Compound; Space group; Case; Functional; Remark; Axial ⁹¹Zr hyperfine coupling b (A∥ = a + 2b) [MHz]
ordered Hf0.5Zr0.5O2; Pc, monoclinic; Si_Hf-Al_Hf, polar orthorhombic phase, Hf and Zr in alternate (001) planes, charge 0, spin 1/2, about C1 symmetry, nucleus: Zr with 7 O at 2.02 to 2.37 Å, 2.15 Å from the atom with the most spin; r²SCAN on HSE06 geometries; "a lower, rearranged state exists; the isotropic part lacks core polarization; in a test radical the isotropic part was over 25% off the all-electron value"; -0.65
monoclinic zirconium(IV) oxide; -; Y_Zr-Sc_Zr, charge -1, spin 1/2, about C1 symmetry, nucleus: Zr with 7 O at 2.06 to 2.29 Å, 4.88 Å from the atom with the most spin; PBEsol on HSE06 geometries; "this charge is never the stable one; the isotropic part lacks core polarization"; -0.67